Relaxed structures from a DFT study of La on Ga's site in Ga3AlP4 (P-43m)

They can include metastable forms and reference structures, such as a clean host or a free molecule. Learned potentials proposed many of the starting structures, and made any amorphous part.

A periodic cell (Al12Ga35LaP48), relaxed in r2SCAN:
96
Lattice="5.4595 10.9189 5.4595 5.4595 5.4595 -10.9189 -5.4595 10.9189 -5.4595" pbc="T T T"
Ga 0 13.649 -13.646
P 1.359 15.029 -12.288
Ga 2.725 13.655 -10.919
Ga 2.785 19.122 -10.865
Al -0.018 16.31 -10.847
P 3.916 9.736 -9.733
P 1.336 12.316 -9.575
P 4.091 15.019 -9.558
P 1.36 17.748 -9.563
P 6.82 17.735 -9.554
P -1.381 14.971 -9.502
P 4.13 20.481 -9.519
Ga -2.718 10.92 -8.198
Ga 2.679 10.978 -8.197
Ga 0.009 13.641 -8.191
Ga 5.457 13.654 -8.191
Ga 2.729 16.379 -8.192
Ga 5.462 19.095 -8.186
Ga 2.728 21.841 -8.183
Ga 8.184 21.838 -8.189
La 5.483 8.102 -8.147
P -1.316 12.27 -6.858
P 6.794 20.475 -6.851
P 1.369 9.551 -6.835
P 4.094 12.29 -6.826
P 1.368 15.012 -6.833
P 6.824 15.013 -6.825
P 4.097 17.734 -6.826
P 9.554 17.738 -6.821
P 1.364 20.469 -6.828
P 4.094 23.207 -6.822
P 3.842 6.58 -6.576
P 7.034 9.792 -6.616
Al 0.013 10.91 -5.464
Ga -2.66 13.643 -5.525
Ga 2.729 13.651 -5.459
Ga 8.192 13.653 -5.458
Al 0.001 16.364 -5.471
Al 5.454 16.365 -5.456
Ga 2.734 19.099 -5.467
Ga 8.137 19.109 -5.508
Al 5.453 21.833 -5.463
Al -0.018 5.456 -5.44
Ga 2.653 8.187 -5.388
Al 5.469 10.989 -5.399
Ga 2.724 24.555 -5.448
P -3.864 12.048 -4.339
P -1.319 9.515 -4.112
P 4.093 9.557 -4.103
P 1.362 12.285 -4.098
P -1.365 15.015 -4.093
P 4.091 15.007 -4.087
P 9.555 15.021 -4.089
P 1.374 17.721 -4.122
P 6.818 17.737 -4.098
P 4.096 20.466 -4.102
P 1.322 6.812 -4.045
P 6.823 12.334 -4.044
Ga 0.036 19.099 -2.767
Ga -0.001 2.724 -2.725
Ga 2.724 5.454 -2.719
Ga -0.006 8.183 -2.717
Ga 5.456 8.189 -2.732
Ga -2.656 10.854 -2.739
Ga 2.72 10.912 -2.729
Ga 0.003 13.649 -2.729
Ga 5.423 13.639 -2.69
Ga 8.107 16.303 -2.719
Ga 2.731 16.373 -2.731
Ga -2.662 16.452 -2.729
Ga 5.457 19.103 -2.731
P 1.358 4.091 -1.354
P 4.096 6.823 -1.365
P -1.384 6.858 -1.385
P 1.359 9.554 -1.366
P -1.365 12.287 -1.364
P 4.073 12.26 -1.35
P 1.367 15.011 -1.364
P 4.099 17.736 -1.367
P -1.309 17.79 -1.363
P 1.388 20.434 -1.42
P 6.77 14.974 -1.333
Al 0.011 21.765 -0.072
Al -0.013 5.51 -0.043
Ga 2.728 8.19 -0.003
Al 0.001 10.915 0
Al 5.457 10.905 0.003
Ga 2.723 13.639 0.007
Al 0.011 16.379 0.001
Ga 2.734 19.098 -0.006
P 1.363 6.831 1.363
P 4.095 9.546 1.363
P 6.815 12.274 1.367
P 4.083 15.005 1.376
P 1.364 17.75 1.365
Ga 2.732 10.912 2.728

A periodic cell (Al12Ga35LaP48, charge -1, atomic moments summing to 0.3 μB), relaxed in r2SCAN with forces of up to 0.14 eV/Å left:
96
Lattice="5.4595 10.9189 5.4595 5.4595 5.4595 -10.9189 -5.4595 10.9189 -5.4595" pbc="T T T"
P 1.352 15.008 -12.273
P 4.088 17.728 -12.274
Ga 2.713 13.632 -10.908
Al -0.03 16.302 -10.86
Al 5.448 16.356 -10.906
Al 5.457 21.823 -10.907
Ga 2.793 19.097 -10.846
P 3.858 9.767 -9.777
P 1.313 12.309 -9.555
P 1.345 17.735 -9.56
P 6.812 12.266 -9.549
P -1.394 14.977 -9.5
P 4.081 15 -9.545
P 6.805 17.722 -9.537
P 4.127 20.469 -9.502
P 6.813 23.195 -9.544
Ga -2.724 10.911 -8.182
Ga 2.656 10.957 -8.182
Ga -0.012 13.645 -8.18
Ga 5.449 13.629 -8.181
Ga 2.716 16.366 -8.185
Ga 8.183 16.355 -8.176
Ga 5.451 19.087 -8.17
Ga 2.719 21.83 -8.172
Ga 8.172 21.821 -8.17
Ga 5.448 24.552 -8.171
La 5.479 8.285 -8.135
P 1.36 9.527 -6.811
P -1.328 12.266 -6.84
P 4.088 12.266 -6.811
P 1.356 15.003 -6.821
P 6.813 14.993 -6.812
P 4.087 17.722 -6.815
P 9.545 17.72 -6.8
P 1.352 20.459 -6.816
P 6.776 20.462 -6.837
P 4.082 23.197 -6.803
P 3.899 6.602 -6.643
P 7.086 9.829 -6.545
Al 0.001 10.894 -5.455
Ga -2.696 13.603 -5.491
Ga 2.72 13.631 -5.452
Al -0.011 16.349 -5.459
Ga 2.725 19.087 -5.458
Ga 8.114 19.083 -5.497
Ga 2.672 8.137 -5.396
Al 5.457 10.968 -5.371
Ga 8.185 13.628 -5.442
Al 5.441 16.347 -5.448
Al 5.44 21.82 -5.448
P -3.942 12.076 -4.251
P -1.329 9.512 -4.104
P 4.08 9.534 -4.092
P 1.353 12.269 -4.09
P -1.376 14.995 -4.092
P 4.078 14.994 -4.079
P 9.545 15 -4.081
P 1.358 17.714 -4.11
P 6.802 17.715 -4.085
P 4.086 20.453 -4.087
P 1.317 6.795 -4.034
P 6.802 12.328 -4.024
Ga 0.031 19.099 -2.753
Ga 2.712 5.434 -2.697
Ga -0.01 8.178 -2.718
Ga 5.447 8.171 -2.721
Ga -2.685 10.842 -2.729
Ga 2.71 10.888 -2.717
Ga -0.008 13.63 -2.722
Ga 5.411 13.633 -2.671
Ga 8.112 16.287 -2.707
Ga -2.651 16.439 -2.719
Ga 2.719 16.361 -2.721
Ga 5.447 19.084 -2.716
P 4.087 6.811 -1.351
P -1.387 6.855 -1.387
P 1.352 14.998 -1.354
P 4.086 17.722 -1.35
P -1.306 17.787 -1.355
P 1.376 20.439 -1.398
P 1.344 4.07 -1.337
P 1.345 9.539 -1.349
P 4.062 12.252 -1.34
P 6.753 14.972 -1.317
Al -0.027 5.501 -0.05
Ga 2.72 8.171 0.009
Al 5.444 10.895 0.01
Ga 2.708 13.623 0.02
Ga 8.17 13.631 0.026
Al 5.43 16.361 0.038
Ga 2.725 19.09 0.006
Al 0.003 21.761 -0.032
P 4.087 9.537 1.37
P 6.804 12.263 1.378
P 4.071 14.99 1.388
Ga 5.442 13.623 2.752

A periodic cell (Al12Ga35LaP48, charge +1, atomic moments summing to 0.6 μB), relaxed in r2SCAN:
96
Lattice="5.4595 10.9189 5.4595 5.4595 5.4595 -10.9189 -5.4595 10.9189 -5.4595" pbc="T T T"
P 1.353 15.026 -12.282
P 4.061 17.768 -12.293
Ga 2.744 8.19 -10.902
Al 0.013 10.913 -10.916
Al 5.429 10.922 -10.912
Ga -2.724 13.65 -10.908
Ga 2.738 13.652 -10.921
Al -0.041 16.365 -10.894
Al 5.436 16.387 -10.907
Ga 2.817 19.124 -10.783
P 4.082 9.577 -9.556
P 1.384 12.285 -9.571
P 6.809 12.298 -9.555
P 6.811 17.748 -9.556
P 1.35 17.753 -9.553
P -1.362 14.996 -9.526
P 4.081 15.023 -9.547
P 4.164 20.505 -9.474
Ga 0 8.188 -8.189
Ga -2.71 10.924 -8.213
Ga 2.733 10.923 -8.192
Ga 0.048 13.653 -8.218
Ga 5.455 13.664 -8.179
Ga 2.728 16.389 -8.177
Ga 2.73 21.859 -8.156
Ga 5.461 24.566 -8.191
La 6.059 8.129 -8.118
Ga 5.502 19.1 -8.14
P -1.292 12.272 -6.881
P 4.014 6.776 -6.754
P 1.368 9.557 -6.829
P 4.08 12.307 -6.82
P 1.358 15.023 -6.822
P 6.821 15.022 -6.82
P 4.102 17.742 -6.816
P 1.366 20.478 -6.818
P 6.85 20.475 -6.806
P 4.11 23.213 -6.807
P 7.132 9.975 -6.414
Ga -2.652 13.652 -5.579
Al 0.024 10.921 -5.457
Al -0.023 16.37 -5.466
Ga 2.732 19.103 -5.464
Al -0.004 5.466 -5.439
Ga 2.7 8.191 -5.434
Ga 2.722 13.666 -5.449
Ga 8.175 13.661 -5.446
Al 5.46 16.377 -5.445
Al 5.382 11.048 -5.324
P -3.787 11.894 -4.497
P 1.363 6.815 -4.073
P -1.291 9.493 -4.112
P 4.068 9.56 -4.07
P 1.359 12.298 -4.086
P -1.405 15.006 -4.074
P 4.094 15.016 -4.083
P 9.545 15.014 -4.084
P 1.366 17.716 -4.124
P 6.826 17.746 -4.092
P 4.101 20.467 -4.106
P 6.822 12.354 -4.015
Ga 0.035 19.106 -2.785
Ga -2.72 5.457 -2.722
Ga 2.735 5.457 -2.722
Ga 0.032 8.162 -2.703
Ga 5.454 8.203 -2.717
Ga -2.645 10.806 -2.736
Ga 2.715 10.933 -2.707
Ga 0.002 13.658 -2.724
Ga 5.442 13.692 -2.665
Ga 2.729 16.378 -2.731
Ga 8.165 16.373 -2.715
P 1.35 4.099 -1.365
P -1.361 6.834 -1.364
P 4.085 6.833 -1.36
P 1.365 15.018 -1.361
P 4.103 17.733 -1.369
P 1.403 20.426 -1.433
P 1.347 9.572 -1.349
P 4.087 12.287 -1.347
P 6.822 15.025 -1.331
P -1.295 17.812 -1.341
Ga 2.724 8.203 0.002
Al 5.459 10.921 0.004
Ga 2.726 13.649 0.01
Al 0.025 16.386 0.012
Ga 2.743 19.091 -0.009
P 4.095 9.558 1.361
P 6.827 12.285 1.362
P 4.093 15.012 1.371
P 1.38 17.752 1.374
Ga 2.803 5.592 2.734
Ga 2.721 10.916 2.72
Ga 5.461 13.64 2.724
P 4.085 12.283 4.08
Al 5.4 10.795 5.334

A periodic cell (Al6Ga17LaP24, charge +1, net moment 1 μB), relaxed in HSE06:
48
Lattice="-5.4595 -5.4595 5.4595 -5.4595 5.4595 5.4595 -5.4595 0 -10.9189" pbc="T T T"
P -6.887 1.274 -6.81
Ga -8.141 -2.737 -5.57
Ga -8.214 2.698 -5.506
Al -5.53 -0.037 -5.449
P -9.319 -4.462 -4.459
P -6.871 -1.41 -4.06
P -4.124 1.33 -4.11
P -9.574 1.356 -4.122
Ga -8.105 0.132 -2.76
Ga -10.91 2.735 -2.776
La -10.362 -2.682 -2.684
Ga -5.473 -2.7 -2.673
Ga -2.746 -0.023 -2.747
P -6.876 -4.093 -1.385
P -12.26 1.347 -1.443
P -6.776 1.432 -1.355
P -9.594 4.087 -1.366
P -4.105 -1.352 -1.349
P -9.206 -0.927 -0.935
Al -5.464 0.002 -0.005
Ga -8.214 2.743 -0.002
Ga -8.119 -2.761 0.12
Al -10.998 0.128 0.116
P -12.26 -1.436 1.334
P -4.09 1.342 1.33
P -6.841 4.094 1.342
P -6.79 -1.343 1.419
P -9.568 1.434 1.428
Ga -5.457 -2.756 2.745
Ga -10.863 -2.717 2.72
Ga -13.61 -0.117 2.723
Ga -8.2 0.018 2.742
Ga -2.761 -0.035 2.706
Ga -5.469 2.695 2.653
P -4.104 4.026 4.004
P -6.857 -4.105 4.065
P -4.125 -1.379 4.093
P -9.561 -1.342 4.087
P -6.831 1.395 4.059
Al -5.54 5.33 5.319
Ga -8.206 -2.732 5.434
Al -10.952 -0.004 5.446
Al -5.509 0.015 5.42
Ga -8.209 2.711 5.447
P -6.88 -1.325 6.752
P -9.592 1.367 6.798
P -6.848 4.069 6.804
Ga -8.229 -0.009 8.138

A periodic cell (Al6Ga17LaP24), relaxed in HSE06:
48
Lattice="-5.4595 -5.4595 5.4595 -5.4595 5.4595 5.4595 -5.4595 0 -10.9189" pbc="T T T"
P -9.585 -1.417 -6.787
P -7.001 1.122 -6.638
Ga -8.138 -2.763 -5.482
Al -5.459 -0.081 -5.397
Ga -8.245 2.693 -5.431
P -9.402 -4.303 -4.255
P -9.585 1.346 -4.063
P -4.081 1.34 -4.101
P -6.823 -1.418 -4.035
Ga -5.455 -2.723 -2.657
La -10.94 -2.605 -2.697
Ga -2.728 -0.022 -2.733
Ga -8.105 0.068 -2.72
Ga -10.919 2.729 -2.727
P -12.253 1.344 -1.391
P -6.758 1.417 -1.365
P -9.551 4.083 -1.364
P -4.088 -1.353 -1.336
P -9.293 -1.114 -1.098
Al -5.455 0.003 0.007
Ga -8.186 2.725 -0.007
Ga -8.114 -2.742 0.076
Al -10.896 0.075 0.077
P -12.252 -1.412 1.323
P -6.824 4.107 1.334
P -6.788 -1.348 1.415
P -4.081 1.349 1.355
P -9.552 1.429 1.423
Ga -10.887 -2.724 2.688
Ga -13.595 -0.074 2.722
Ga -2.787 -0.084 2.73
Ga -8.183 0.021 2.728
Ga -5.456 2.741 2.658
Ga -5.486 -2.73 2.767
P -9.581 -1.346 4.041
P -6.816 1.43 4.033
P -4.087 4.048 4.038
P -6.834 -4.122 4.096
P -12.29 1.346 4.103
Ga -8.256 -2.742 5.378
Al -5.471 0.074 5.38
Al -5.453 5.388 5.403
Al -10.918 0.002 5.45
Ga -8.184 2.725 5.461
P -7.067 -1.122 6.552
P -9.61 1.414 6.819
P -6.82 4.082 6.821
Ga -8.261 0.065 8.171

A periodic cell (Al6Ga17LaP24, charge -1, net moment 1 μB), relaxed in HSE06 with forces of up to 0.10 eV/Å left:
48
Lattice="-5.4595 -5.4595 5.4595 -5.4595 5.4595 5.4595 -5.4595 0 -10.9189" pbc="T T T"
P -7.034 0.972 -6.618
Ga -8.182 -2.835 -5.443
Al -5.398 -0.134 -5.428
Ga -8.253 2.6 -5.442
P -9.62 -4.074 -4.064
P -6.767 -1.479 -4.081
P -9.591 1.297 -4.063
P -12.218 4.051 -4.144
Ga -2.709 -0.057 -2.784
Ga -8.042 0.027 -2.781
Ga -10.925 2.678 -2.719
La -11.297 -2.364 -2.359
P -14.945 -1.404 -1.423
P -4.063 -1.369 -1.367
P -12.261 1.275 -1.391
P -6.72 1.4 -1.415
P -9.51 4.055 -1.425
P -9.194 -1.148 -1.147
Ga -8.143 2.711 -0.063
Ga -8.065 -2.779 0.031
Al -16.31 -0.011 -0.027
Al -5.427 -0.017 -0.024
Al -10.806 0.062 0.048
P -12.267 -1.4 1.24
P -9.525 -4.126 1.317
P -4.051 1.341 1.322
P -6.787 4.092 1.292
P -6.743 -1.38 1.385
P -9.489 1.413 1.392
Ga -10.896 -2.709 2.621
Ga -13.652 0.004 2.636
Ga -5.413 2.756 2.641
Ga -5.455 -2.768 2.737
Ga -2.764 -0.138 2.651
Ga -8.126 -0.017 2.695
Ga -10.88 2.697 2.779
P -6.803 -4.177 4.043
P -9.56 -1.371 3.979
P -6.767 1.417 3.993
P -4.074 -1.469 4.074
P -12.261 1.299 4.059
Ga -8.229 -2.784 5.299
Al -5.41 0.037 5.303
Al -10.879 -0.037 5.396
Ga -8.132 2.722 5.409
P -7.006 -1.182 6.421
P -9.575 1.397 6.755
Ga -8.222 0.025 8.054

A periodic cell (Al6Ga17LaP24, charge +2, net moment 2 μB), relaxed in HSE06:
48
Lattice="-5.4595 -5.4595 5.4595 -5.4595 5.4595 5.4595 -5.4595 0 -10.9189" pbc="T T T"
P -9.551 -1.434 -6.818
P -6.89 1.206 -6.755
Ga -8.209 2.653 -5.455
Al -10.906 5.415 -5.462
Ga -8.18 -2.802 -5.45
Al -5.451 -0.073 -5.441
P -9.537 -4.174 -4.115
P -6.809 -1.437 -4.083
P -9.58 1.32 -4.059
P -4.1 1.312 -4.086
P -12.271 4.063 -4.099
Ga -8.051 0.062 -2.778
Ga -5.453 -2.728 -2.67
Ga -2.726 -0.047 -2.733
Ga -10.92 2.725 -2.725
La -10.993 -2.243 -2.65
P -12.257 1.316 -1.392
P -6.76 1.4 -1.35
P -9.549 4.064 -1.37
P -4.083 -1.373 -1.346
P -9.141 -1.018 -0.956
Al -5.446 -0.019 -0.002
Ga -8.18 2.728 -0.014
Ga -8.096 -2.862 0.086
Al -10.948 0.084 0.13
P -12.285 -1.418 1.34
P -6.825 4.085 1.345
P -6.804 -1.36 1.387
P -4.097 1.323 1.379
P -9.526 1.414 1.414
Ga -10.892 -2.737 2.691
Ga -2.743 -0.078 2.72
Ga -13.65 -0.049 2.718
Ga -8.181 -0.002 2.726
Ga -5.452 2.739 2.677
Ga -5.487 -2.747 2.757
P -6.833 1.405 4.046
P -6.812 -4.153 4.081
P -9.565 -1.36 4.06
P -12.272 1.314 4.076
P -4.091 4.038 4.087
Al -5.402 0.071 5.33
Ga -8.272 -2.86 5.36
Al -10.923 -0.025 5.455
Ga -8.18 2.728 5.463
P -7.213 -1.022 6.399
P -9.609 1.403 6.796
Ga -8.316 0.072 8.217

A periodic cell (Al6Ga17LaP24, charge +2), relaxed in HSE06 with forces of up to 0.10 eV/Å left:
48
Lattice="-5.4595 -5.4595 5.4595 -5.4595 5.4595 5.4595 -5.4595 0 -10.9189" pbc="T T T"
Ga -8.165 -0.039 -8.19
P -9.505 -1.425 -6.82
P -6.82 1.305 -6.824
Al -5.463 -0.038 -5.473
Ga -8.209 2.627 -5.465
Ga -8.173 -2.827 -5.449
Al -10.905 5.44 -5.436
P -9.575 -4.112 -4.078
P -6.799 -1.432 -4.104
P -9.579 1.29 -4.053
P -4.101 1.307 -4.083
P -12.266 4.065 -4.09
Ga -8.06 0.024 -2.761
Ga -5.468 2.712 -2.792
Ga -5.458 -2.738 -2.676
La -10.956 -2.035 -2.683
Ga -2.724 -0.052 -2.733
Ga -10.919 2.707 -2.725
P -4.083 -1.382 -1.352
P -12.253 1.279 -1.401
P -9.559 4.067 -1.374
P -6.775 1.379 -1.339
P -9.13 -1.063 -0.91
Al -5.443 -0.033 0.009
Ga -8.186 2.734 -0.025
Ga -8.055 -2.863 0.141
Al -10.951 0.066 0.146
P -12.33 -1.414 1.345
P -6.759 -1.368 1.435
P -4.09 1.326 1.372
P -9.514 1.41 1.405
P -6.822 4.07 1.353
Ga -13.681 -0.02 2.717
Ga -8.185 -0.019 2.725
Ga -5.449 2.72 2.687
Ga -5.458 -2.751 2.78
P -9.617 -1.374 4.007
P -6.814 -4.152 4.08
P -12.279 1.318 4.086
P -6.854 1.387 4.069
P -4.108 4.037 4.109
Ga -8.316 -2.855 5.306
Al -5.399 0.045 5.329
Al -10.923 -0.04 5.443
Ga -8.18 2.734 5.479
P -7.23 -1.067 6.372
P -9.606 1.39 6.789
Ga -8.323 0.041 8.205

A periodic cell (Al6Ga17LaP24, charge -2), relaxed in HSE06 with forces of up to 0.11 eV/Å left:
48
Lattice="-5.4595 -5.4595 5.4595 -5.4595 5.4595 5.4595 -5.4595 0 -10.9189" pbc="T T T"
P -9.506 -1.483 -6.837
P -6.978 1.001 -6.666
Ga -8.197 -2.884 -5.412
Al -5.382 -0.125 -5.437
Ga -8.263 2.526 -5.426
P -6.76 -1.481 -4.103
P -12.201 4.061 -4.141
P -9.699 -3.985 -3.988
P -9.61 1.263 -4.044
Ga -2.703 -0.075 -2.786
Ga -8.041 -0.005 -2.767
Ga -10.927 2.67 -2.709
La -11.522 -2.109 -2.198
P -14.928 -1.418 -1.411
P -4.064 -1.37 -1.367
P -12.249 1.258 -1.381
P -6.723 1.386 -1.416
P -9.497 4.065 -1.44
P -9.197 -1.21 -1.168
Ga -8.132 2.722 -0.075
Ga -8.04 -2.782 0.025
Al -16.273 0.018 0.002
Al -5.432 -0.031 -0.02
Al -10.764 0.053 0.062
P -12.283 -1.407 1.224
P -9.511 -4.129 1.318
P -4.046 1.333 1.316
P -6.778 4.091 1.289
P -6.737 -1.387 1.403
P -9.464 1.415 1.394
Ga -10.915 -2.71 2.606
Ga -13.674 0.049 2.604
Ga -5.401 2.759 2.644
Ga -2.752 -0.13 2.655
Ga -8.119 -0.036 2.708
Ga -5.443 -2.765 2.753
Ga -10.879 2.702 2.767
P -6.778 -4.208 4.034
P -9.577 -1.385 3.962
P -12.244 1.285 4.047
P -6.763 1.418 3.99
Ga -8.226 -2.811 5.258
Al -5.413 0.02 5.283
Al -10.867 -0.051 5.386
Ga -8.111 2.74 5.405
P -7.025 -1.204 6.353
P -9.574 1.415 6.735
Ga -8.236 0.032 8.009

A periodic cell (Al6Ga17LaP24, charge +1, net moment 1 μB), relaxed in DD-RSH-CAM:
48
Lattice="-5.4595 -5.4595 5.4595 -5.4595 5.4595 5.4595 -5.4595 0 -10.9189" pbc="T T T"
P -6.876 1.278 -6.814
Ga -8.142 -2.735 -5.572
Ga -8.212 2.698 -5.509
Al -5.533 -0.037 -5.449
P -9.323 -4.467 -4.464
P -6.871 -1.409 -4.062
P -4.131 1.325 -4.114
P -9.576 1.352 -4.128
Ga -8.106 0.133 -2.761
Ga -10.909 2.735 -2.777
La -10.35 -2.683 -2.684
Ga -5.474 -2.699 -2.671
Ga -2.748 -0.022 -2.748
P -6.877 -4.096 -1.383
P -12.258 1.343 -1.442
P -6.773 1.43 -1.351
P -9.6 4.09 -1.361
P -4.107 -1.348 -1.344
P -9.21 -0.923 -0.93
Al -5.465 0.002 -0.005
Ga -8.216 2.742 -0.003
Ga -8.121 -2.763 0.121
Al -11.001 0.128 0.117
P -12.257 -1.434 1.331
P -4.092 1.338 1.326
P -6.84 4.097 1.338
P -6.786 -1.339 1.416
P -9.573 1.432 1.426
Ga -5.455 -2.756 2.745
Ga -10.861 -2.716 2.722
Ga -13.613 -0.118 2.725
Ga -8.201 0.019 2.741
Ga -2.759 -0.033 2.705
Ga -5.469 2.695 2.652
P -4.107 4.028 4.006
P -6.855 -4.107 4.067
P -4.128 -1.372 4.096
P -9.562 -1.337 4.093
P -6.827 1.392 4.062
Al -5.545 5.329 5.317
Ga -8.203 -2.732 5.436
Al -10.954 -0.003 5.445
Al -5.509 0.014 5.421
Ga -8.21 2.71 5.447
P -6.868 -1.328 6.757
P -9.595 1.362 6.794
P -6.846 4.072 6.802
Ga -8.228 -0.011 8.138

A periodic cell (Al6Ga17LaP24), relaxed in DD-RSH-CAM:
48
Lattice="-5.4595 -5.4595 5.4595 -5.4595 5.4595 5.4595 -5.4595 0 -10.9189" pbc="T T T"
P -9.586 -1.413 -6.783
P -6.993 1.121 -6.638
Ga -8.139 -2.763 -5.48
Al -5.458 -0.082 -5.396
Ga -8.244 2.693 -5.432
P -9.411 -4.303 -4.254
P -9.588 1.343 -4.066
P -4.085 1.336 -4.104
P -6.821 -1.416 -4.038
Ga -5.456 -2.722 -2.655
La -10.94 -2.601 -2.696
Ga -2.728 -0.023 -2.733
Ga -8.105 0.068 -2.722
Ga -10.92 2.73 -2.726
P -12.251 1.341 -1.387
P -6.754 1.414 -1.361
P -9.554 4.086 -1.361
P -4.09 -1.35 -1.332
P -9.298 -1.111 -1.095
Al -5.454 0.003 0.007
Ga -8.186 2.723 -0.008
Ga -8.115 -2.744 0.075
Al -10.898 0.076 0.078
P -12.25 -1.408 1.318
P -6.823 4.11 1.329
P -6.786 -1.345 1.411
P -4.082 1.345 1.353
P -9.556 1.427 1.422
Ga -10.887 -2.723 2.688
Ga -13.597 -0.074 2.722
Ga -2.785 -0.084 2.729
Ga -8.183 0.021 2.728
Ga -5.455 2.742 2.656
Ga -5.486 -2.73 2.768
P -9.583 -1.342 4.045
P -6.812 1.429 4.034
P -4.088 4.05 4.041
P -6.83 -4.127 4.099
P -12.289 1.342 4.105
Ga -8.255 -2.744 5.378
Al -10.918 0.001 5.45
Al -5.47 0.074 5.379
Al -5.454 5.387 5.402
Ga -8.183 2.723 5.461
P -7.062 -1.12 6.55
P -9.614 1.411 6.816
P -6.817 4.085 6.817
Ga -8.261 0.065 8.172

A periodic cell (Al6Ga17LaP24, charge -1, net moment 1 μB), relaxed in DD-RSH-CAM with forces of up to 0.16 eV/Å left:
48
Lattice="-5.4595 -5.4595 5.4595 -5.4595 5.4595 5.4595 -5.4595 0 -10.9189" pbc="T T T"
P -9.531 -1.468 -6.842
P -7.024 0.971 -6.621
Ga -8.188 -2.841 -5.436
Al -5.394 -0.134 -5.429
Ga -8.254 2.597 -5.442
P -9.645 -4.061 -4.051
P -6.764 -1.479 -4.087
P -9.597 1.293 -4.063
P -4.068 1.331 -4.143
P -12.21 4.056 -4.147
Ga -2.71 -0.059 -2.783
Ga -8.041 0.027 -2.787
Ga -10.928 2.676 -2.715
La -11.297 -2.363 -2.356
P -14.942 -1.399 -1.42
P -4.065 -1.368 -1.361
P -12.263 1.269 -1.385
P -6.716 1.396 -1.413
P -9.511 4.06 -1.427
P -9.198 -1.144 -1.15
Ga -8.145 2.71 -0.067
Ga -8.068 -2.783 0.026
Al -16.304 -0.007 -0.025
Al -5.427 -0.017 -0.022
Al -10.805 0.063 0.048
P -12.269 -1.394 1.234
P -4.053 1.341 1.321
P -6.787 4.092 1.288
P -6.744 -1.381 1.38
P -9.491 1.413 1.392
Ga -10.899 -2.706 2.619
Ga -2.762 -0.137 2.647
Ga -13.66 0.011 2.628
Ga -5.411 2.761 2.642
Ga -5.455 -2.767 2.739
Ga -8.126 -0.018 2.696
Ga -10.882 2.697 2.782
P -6.798 -4.182 4.046
P -9.562 -1.372 3.983
P -6.763 1.415 3.993
P -12.26 1.292 4.059
Ga -8.225 -2.786 5.3
Al -5.406 0.036 5.301
Al -10.879 -0.038 5.396
Ga -8.128 2.722 5.411
P -6.993 -1.186 6.422
P -9.579 1.397 6.75
Ga -8.22 0.024 8.051

A periodic cell (Al6Ga17LaP24, charge +2, net moment 2 μB), relaxed in DD-RSH-CAM:
48
Lattice="-5.4595 -5.4595 5.4595 -5.4595 5.4595 5.4595 -5.4595 0 -10.9189" pbc="T T T"
P -9.551 -1.431 -6.815
P -6.876 1.209 -6.759
Ga -8.207 2.649 -5.456
Al -10.905 5.415 -5.461
Ga -8.183 -2.807 -5.449
Al -5.451 -0.074 -5.441
P -9.553 -4.169 -4.109
P -6.808 -1.437 -4.089
P -9.584 1.314 -4.062
P -4.106 1.307 -4.088
P -12.267 4.066 -4.103
Ga -8.05 0.06 -2.779
Ga -5.453 -2.726 -2.669
Ga -2.726 -0.047 -2.733
Ga -10.92 2.725 -2.725
La -10.995 -2.226 -2.647
P -12.254 1.31 -1.389
P -9.552 4.066 -1.367
P -4.085 -1.369 -1.341
P -6.756 1.398 -1.347
P -9.142 -1.014 -0.951
Al -5.446 -0.019 -0.001
Ga -8.181 2.727 -0.015
Ga -8.099 -2.868 0.083
Al -10.948 0.083 0.129
P -12.285 -1.415 1.337
P -6.822 4.088 1.341
P -6.804 -1.357 1.381
P -4.1 1.318 1.38
P -9.53 1.412 1.413
Ga -10.892 -2.735 2.692
Ga -2.739 -0.077 2.72
Ga -13.655 -0.047 2.716
Ga -8.181 -0.002 2.726
Ga -5.451 2.742 2.676
Ga -5.487 -2.746 2.755
P -6.829 1.404 4.047
P -6.806 -4.158 4.082
P -9.564 -1.357 4.066
P -12.269 1.308 4.076
P -4.092 4.039 4.093
Al -5.401 0.07 5.329
Ga -8.269 -2.866 5.363
Al -10.922 -0.025 5.454
Ga -8.179 2.727 5.463
P -7.21 -1.019 6.394
P -9.613 1.401 6.791
Ga -8.317 0.071 8.217

A periodic cell (Al6Ga17LaP24, charge +2), relaxed in DD-RSH-CAM:
48
Lattice="-5.4595 -5.4595 5.4595 -5.4595 5.4595 5.4595 -5.4595 0 -10.9189" pbc="T T T"
Ga -8.157 -0.038 -8.19
P -9.505 -1.424 -6.819
P -6.808 1.304 -6.822
Al -5.46 -0.041 -5.474
Ga -8.203 2.627 -5.472
Ga -8.175 -2.83 -5.445
Al -10.906 5.437 -5.434
P -9.589 -4.109 -4.078
P -6.793 -1.432 -4.108
P -9.579 1.283 -4.058
P -4.11 1.303 -4.085
P -12.262 4.064 -4.095
Ga -8.051 0.024 -2.759
Ga -5.452 -2.731 -2.671
La -10.956 -2.022 -2.683
Ga -2.725 -0.049 -2.732
Ga -10.918 2.706 -2.727
P -12.251 1.272 -1.401
P -9.563 4.065 -1.371
P -4.084 -1.372 -1.34
P -6.77 1.377 -1.333
P -9.135 -1.061 -0.906
Al -5.442 -0.028 0.014
Ga -8.189 2.73 -0.023
Ga -8.061 -2.872 0.137
Al -10.957 0.058 0.146
P -12.328 -1.415 1.348
P -6.824 4.082 1.343
P -6.767 -1.359 1.424
P -4.092 1.322 1.378
P -9.528 1.403 1.4
Ga -10.923 -2.743 2.676
Ga -13.689 -0.02 2.715
Ga -8.186 -0.012 2.725
Ga -5.457 2.726 2.68
Ga -5.46 -2.747 2.774
P -9.61 -1.363 4.021
P -6.804 -4.158 4.084
P -12.278 1.315 4.08
P -6.844 1.384 4.073
P -4.116 4.036 4.111
Ga -8.311 -2.864 5.31
Al -5.395 0.043 5.324
Al -10.927 -0.034 5.44
Ga -8.179 2.73 5.478
P -7.222 -1.066 6.364
P -9.61 1.385 6.787
Ga -8.327 0.036 8.202
